sinoite (Si$_{2}$N$_{2}$O), iron substituting for silicon (FeSi), q = 0, S = 2, approximate C1 symmetry by PBEsol on HSE06 geometries => summed spin population Σρ(Fe) 3.08 electrons, summed spin population Σρ(N) 0.59 electrons, summed spin population Σρ(O) 0.21 electrons, summed spin population Σρ(Si) 0.13 electrons
Ag$_{3}$O (space group #162), r2SCAN lattice parameters and atomic positions by GGA-PBEsol (remark: it has a gap, or nearly one, in some functional, so may be no metal) => resistivity–mean free path product for transport along a, constant-λ approximation 47.1 ×10⁻¹⁶ Ω m², ρλ along the c axis at constant λ 34.1 ×10⁻¹⁶ Ω m², ρ·λ (constant-MFP model, with ρ taken as 3/Tr σ) 41.8 ×10⁻¹⁶ Ω m²
reaction Ru(tmm)(CO)3(g) + 11 O3(g) → Ru(s) + 7 CO2(g) + 3 H2(g) + 11 O2(g), tmm: trimethylenemethane by r2SCAN+rVV10//rev-vdW-DF2 (remark: this method missed its lab check, putting depositions too far uphill) => reaction energy without zero-point or thermal corrections -42.45 eV, Gibbs free energy change at 200 °C for gaseous reactants and products each at 1 bar -48.37 eV, Gibbs free energy change at 300 °C for gaseous reactants and products each at 1 bar -49.55 eV, Gibbs free energy change at 400 °C for gaseous reactants and products each at 1 bar -50.70 eV
substrate-free HfO$_{2}$ film with a thickness of 2 cation layers, cut parallel to the (010) plane of the polar Pca21 crystal, c as the polar axis, unpassivated by r2SCAN+rVV10 (remark: not checked against measurements) => mean interplanar spacing of cation planes 1 and 2 over both film surfaces, indexed from each surface inwards 2.133 Å
underdense amorphous InGaZnO$_{4}$ of density 5.24 g/cm³, H atom (of a hydroxyl; nearest O at 0.975 and 2.34 Å; its O has Ga at 1.89 Å (which has 4 O), In at 2.31 Å (4 O)) at interstitial H (charge -1; as a hydroxyl; nearest metals Ga at 2.5 Å, In at 2.8 Å, Zn at 3.1 Å, Ga at 3.2 Å and Zn at 5.4 Å) by LAK on r2SCAN geometries (remark: such values missed their lab check, which had only other elements; a learned potential made the glass; it may ionize in a larger cell; metals trap two of the electrons, and in HSE06 such forms are almost never as stable as charge +1; includes a lasting rearrangement of the glass) => ²H quadrupole coupling C_Q (eQV_zz/h) 0.272 MHz, EFG tensor asymmetry 0.04
*AlH$_{3}$F → *AlH$_{2}$F + *H over W(110) by harmonic transition-state theory on r2SCAN+rVV10//rev-vdW-DF2 (remark: the same calculation in rev-vdW-DF2 missed its lab check on barriers) => 200 °C forward rate constant, log10(k/s⁻¹) 12.9, 300 °C forward rate constant, log10(k/s⁻¹) 12.9, 400 °C forward rate constant, log10(k/s⁻¹) 12.9, log10 of the reverse rate constant in s⁻¹ at 300 °C, per site at unit coverages 10.1
O_Ir in the outermost atomic layer of Ir(100), O shifts off the site during geometry optimization by BEEF-vdW on rescaled rev-vdW-DF2 geometries (remark: the same calculation in rev-vdW-DF2 missed its lab check on pure metals; the real surface reconstructs, unlike this one; metastable, as the impurity lies lower away from the site) => O-for-Ir substitutional energy with μ(O) = E(H$_{2}$O, gas) − E(H$_{2}$, gas) and μ(Ir) = E(solid Ir) per atom 1.11 eV, E$_{segr}$ from a like site at 3.8 Å depth to this site (negative if exothermic) -3.29 eV
Ti(NMe2)4 adsorbed on β-Si3N4(0001) with 6.0 F and 6.0 NH per nm², coverage 0.67 per nm², intact by r2SCAN+rVV10 => adsorbate net charge from Bader analysis 0.05 e, change in vacuum level on adsorption -0.09 eV
one N atom replacing one O atom in amorphous In-Ga-Zn oxide (In:Ga:Zn atomic ratio 2:3:1), at the oxygen site bound to gallium at 1.83 and 1.87 Å and to indium at 2.16 Å before defect formation by r²SCAN (remark: a learned potential made the glass; not checked against measurements, and a related check on crystals missed; one site in one model) => trap level E$_{t}$ − E$_{v}$ (1+/1−) 0.41 eV
TiC (space group Fm-3m), randomly placed H atoms on C sites, 5.8 per 100 lattice sites, or 12% of the C sites by r2SCAN on PBEsol geometries => N(E$_{F}$) 0.23 states/(eV atom)
reaction Ru(chd)(CO)3(g) + 6 Al(CH3)3(g) → RuAl6(s) + chd(g) + 3 CO(g) + 18 CH3(g), chd: 1,3-cyclohexadiene by rev-vdW-DF2 (remark: this method missed its lab check, putting depositions too far uphill) => reaction energy without zero-point or thermal corrections 32.80 eV, Gibbs free energy change at 200 °C for gaseous reactants and products each at 1 bar 21.57 eV, Gibbs free energy change at 300 °C for gaseous reactants and products each at 1 bar 19.58 eV, Gibbs free energy change at 400 °C for gaseous reactants and products each at 1 bar 17.62 eV
BNB/Mo(110) by r2SCAN+rVV10//rev-vdW-DF2 (remark: the same calculation in rev-vdW-DF2 missed its lab check) => ΔE$_{f}$ (vs. BH$_{3}$(g), NH$_{3}$(g), H$_{2}$(g)) -3.54 eV
defect associate of a vacant Ga site and O replacing N at the 180° (21$\bar{3}$0) domain boundary in wurtzite-type GaN, IDB* structure, kink-kink separation 2.5 cells, kink-mediated wall motion using the existing kinks, charge q = -2, defect at (0.333, 0.667, 0) + (-0.333, 0.333, 0) in nonpolar-parent fractional coordinates, areal density 1/(87 Å²) on the wall by PBEsol on r2SCAN+rVV10 geometries (remark: not checked against measurements) => barrier to domain-wall motion in the defect-free reference, same wall area 1.095 eV
non-crystalline In–Ga–Zn oxide with [In]:[Ga]:[Zn] = 1:3:2, Ga atom (bonded to 4 O; to 5 O without the defect; 3.94 Å from the defect) at interstitial H (charge -1; as a hydroxyl; nearest metals Ga at 2.3 Å, Zn at 2.5 Å, Ga at 2.8 Å, Zn at 2.8 Å and Ga at 2.9 Å) by r²SCAN (remark: not checked against measurements; a learned potential made the glass; metals trap two of the electrons, and in HSE06 such forms are almost never as stable as charge +1; without the cell's charged background, about 0.2 eV higher per unit of positive charge; with the core hole its sign may differ) => initial-state Ga 1s core-level binding energy shift relative to the Ga average in the defect-free film 0.06 eV, defect-induced initial-state shift in the Ga 1s binding energy of the same atom 0.09 eV
*CH$_{3}$NH$_{2}$ → *CH$_{3}$NH + *H over Rh(111) by optB88-vdW//rev-vdW-DF2 (remark: the same calculation in rev-vdW-DF2 missed its lab check) => intrinsic activation energy of the surface step, from the adsorbed reactant 1.36 eV, apparent activation energy relative to the gas-phase reactant 0.00 eV
clean Ge(001)-2×1, reaction Ge2H6(g) → Ge2H5* + H* (dissociative adsorption) at the two atoms of one dimer (bare Ge and bare Ge), 2.56 nm² cell by RPBE//r2SCAN+rVV10 (remark: not checked against measurements) => energy of adsorption before reaction, with negative values for bound states 0.20 eV, energy change on going from the separated reactants to the product -0.89 eV
decomposition of adsorbed cyclo[CH$_{2}$CH$_{2}$CH$_{2}$CH$_{2}$CH$_{2}$] to adsorbed cyclo[CH$_{2}$CH$_{2}$CH$_{2}$CH$_{2}$CH] and adsorbed H on Si-terminated RhSi(011) (MnP structure type, cell axes b < a < c) by RPBE//rev-vdW-DF2 (remark: not checked against measurements) => reaction energy for separately adsorbed reactants and products -0.12 eV
hydroxylated α-Al2O3(0001), with 15.3 bridging OH per nm², surface O atom (bonded to H and 2 Al, and to Al of the adsorbate; level with the adsorbate-free surface's top heavy atom; one of 2 alike) beside the adsorbed product of the step O-AlCl2* + H2O → O-AlCl(OH)* + HCl (earlier: AlCl3 monomer binds at O-H and loses Cl as HCl), coverage 0.73 per nm² by r2SCAN+rVV10 (remark: the product may have lower forms) => bond length d(O-H) 0.97 Å, minimum O–Al bond length 1.90 Å, maximum O–Al bond length 2.00 Å, O(surface)-Al(adsorbate) bond distance 1.99 Å
intermediate of the gas-phase silylation Ir(acac)(cod) + SiH4 → Ir(SiH3)(cod) + Hacac, singlet, whose only reacting bonds are the old Ir-O and the new Ir-Si; Hacac: acetylacetone (enol), acac: acetylacetonate, cod: 1,5-cyclooctadiene by ωB97X-D3(BJ) => hydrogen–oxygen distance for the bond that the reaction forms 2.60 Å, Mayer bond order of the H–O bond formed in the reaction 0.00
gas-phase dissociative ionization e⁻ + InMeI → InI + CH3⁺ + 2 e⁻ by CCSD(T)//ωB97X-D3(BJ) (remark: not checked against measurements) => thermochemical threshold at 0 K 10.42 eV
fluorinated wurtzite ZnO(10-10), with 11.9 F per nm², reaction Zn* + F* + Hhfac(g) → Zn(hfac)* + HF(g) at a top Zn atom (originally bonded to 4 F and 1 O), 1.34 nm² cell by rev-vdW-DF2//r2SCAN+rVV10 (remark: not checked against measurements; the surface is metastable, as it has a lower form) => ΔE$_{uptake}$ of the ligand 0.00 eV
zinc-blende GeSi, niobium substituting for germanium (NbGe), each chemical potential set to the energy per atom of the pure element by r2SCAN with HSE06 band edges (remark: not checked against measurements) => defect formation energy with E$_{F}$ halfway between the VBM and CBM 2.86 eV, energetically most favorable charge state, Fermi level halfway between VBM and CBM -1 e
perovskite SrTiO3 with 7 Ba for Sr in 8 formula units, one quasi-random cell, stress-free, space group R3m, pseudocubic axes a ≤ b ≤ c by PBEsol on r2SCAN+rVV10 geometries (remark: not checked against measurements) => average barium Born charge along a 2.79 e, average Born dynamical charge of Ba along b 2.79 e, mean barium Born dynamical charge along c 2.79 e, average strontium Born charge along a 2.61 e, average Born dynamical charge of Sr along b 2.61 e, mean strontium Born dynamical charge along c 2.61 e
wurtzite AlN (space group #186), interstitial carbon (C$_{\mathrm{i}}$), total spin moment of 0 μB in the +4 charge state and 1 μB in the +3 charge state by HSE (remark: one charge is never the lowest (negative U); the same atoms are lower as another defect; an unsure charge correction; such values missed their lab check) => luminescence band width at 0 K for capture of an electron by the defect with charge +4 0.61 eV
oxygen-vacancy–nitrogen complex near the interface of an amorphous SiO$_{2}$ film on amorphous InGaZnO$_{4}$, 1.3 Å into the a-InGaZnO$_{4}$ from interface 1 by HISS (remark: one site in one model; the glass itself may hold the carrier; the same calculation in HSE06 missed its lab check) => defect level (0/-1) above E$_{V}$ of a-InGaZnO$_{4}$ 2.83 eV
HfZrO$_{4}$ (space group #7), oxygen-oxygen pair (O$_{\mathrm{i}}$–O$_{\mathrm{i}}$), polar orthorhombic phase, Hf and Zr in alternate (001) planes, charge +1, spin 1/2, about C1 symmetry, nucleus: O with 2 Hf at 2.04 to 2.15 Å and 1 Zr at 2.19 Å, 2.44 Å from the atom with the most spin by PBEsol on HSE06 geometries (remark: this charge is never the stable one) => ¹⁷O hyperfine coupling (A$_{xx}$ + A$_{yy}$ + A$_{zz}$)/3 -5.15 MHz, ¹⁷O anisotropic hfi parameter (A∥ − a)/2 -12.4 MHz, nuclear quadrupole coupling constant of ¹⁷O 0.95 MHz, local spin population from Voronoi analysis 0.079 electrons
epsilon-ZrH$_{2}$ (space group #139), r2SCAN lattice parameters and atomic positions by r2SCAN + spin-orbit coupling => ballistic-limit conductance per cross-sectional area, current crossing the (001) plane 0.390 ×10¹⁵ S/m², ballistic-limit conductance per cross-sectional area, current crossing the (100) plane 0.377 ×10¹⁵ S/m², ballistic-limit conductance per cross-sectional area, current crossing the (110) plane 0.360 ×10¹⁵ S/m², ballistic-limit conductance per cross-sectional area, current crossing the (101) plane 0.382 ×10¹⁵ S/m², ballistic-limit conductance per cross-sectional area, current crossing the (111) plane 0.376 ×10¹⁵ S/m²
HfSiO4 (space group I41/amd), Ti on Hf's site, in its lowest form at each charge by r²SCAN (remark: not checked against measurements) => lowest eigenvalue of the elastic dipole tensor in charge state 0 (positive for lattice expansion) -9.6 eV, intermediate eigenvalue of the elastic dipole tensor in charge state 0 (positive for lattice expansion) -9.6 eV, largest principal value of the elastic dipole tensor in charge state 0 (positive for lattice expansion) -8.0 eV
reaction Ru(chd)* → Ru* + chd* on Al-terminated RuAl(100) precovered with 9.3 Al per nm², 1.07 nm² cell, chd: 1,3-cyclohexadiene by rev-vdW-DF2 (remark: this method puts whole depositions too far uphill) => reaction energy for separately adsorbed reactants and products 0.78 eV
rock-salt MgO, carbon substituting for oxygen (CO), charge +3, spin 1/2, about Cs symmetry, nucleus: O with 6 Mg at 1.99 to 2.15 Å, 3.94 Å from the atom with the most spin, mean of 2 alike by DD-PBE0 on HSE06 geometries (remark: this charge is never the stable one) => ¹⁷O hyperfine coupling (A$_{xx}$ + A$_{yy}$ + A$_{zz}$)/3 -0.84 MHz, ¹⁷O anisotropic hfi parameter (A∥ − a)/2 -0.42 MHz, nuclear quadrupole coupling constant of ¹⁷O -0.42 MHz, local spin population from Voronoi analysis 0.002 electrons
gaseous SiMe2(iPr), name: isopropyldimethylsilicon by CCSD(T)//ωB97X-D3(BJ) (remark: not checked against measurements) => vertical ionisation energy (VIE) 7.14 eV, adiabatic ionisation energy 6.15 eV, electron affinity at the fixed neutral geometry 0.37 eV, VDE of the anion 1.54 eV
Al(CH$_{3}$CH(CH$_{2}$)CH$_{3}$)F$_{2}$ adspecies on (110)-oriented, aluminum-terminated gamma TiAl by detailed balance with unit sticking on r2SCAN+rVV10//rev-vdW-DF2 (remark: the same calculation in rev-vdW-DF2 missed its lab check on binding energies; the slab's lower magnetic state isn't used) => log10(k$_{des}$/s⁻¹) at 200 °C -5.9, log10(k$_{des}$/s⁻¹) at 300 °C -1.7, log10(k$_{des}$/s⁻¹) at 400 °C 1.2